At the PBEsol level, B migration along the coincidence-lattice interface of Ir(111) with Si-terminated 3C-SiC(111) (4:3 lattice match, 30° rotation, strains of 1.9% and 1.9% in SiC) (remark: the same calculation in r2SCAN missed its lab check; an idealized interface) shows a segregation energy from its most stable site in bulk Ir (negative if bound) of -1.28 eV.
At the RPBE level, Co diffusion along the Ir(111)/Ti-terminated TiN(111) coincidence interface (16:13 lattice match, 13.9° rotation, strains of 0.8% and 0.8% in TiN) (remark: the same calculation in r2SCAN missed its lab check; an idealized interface) shows a segregation energy from its most stable site in bulk Ir (negative if bound) of -0.14 eV.
According to PBEsol, grain boundary diffusion of Ti along the Σ3(111)[1-10] symmetric tilt boundary of fcc Ir (remark: the same calculation in r2SCAN missed its lab check) has a segregation energy from its most stable site in bulk Ir (negative if bound) of -0.13 eV.
According to RPBE, Th diffusion along the coherent interface of Ir(111) with Ru(0001) (CSL-type match of 1:1 surface cells, in-plane rotation 0°, Ru strain 0.5% and 0.5%) (remark: the same calculation in r2SCAN missed its lab check; an idealized interface) has a segregation energy from its most stable site in bulk Ir (negative if bound) of 0.01 eV.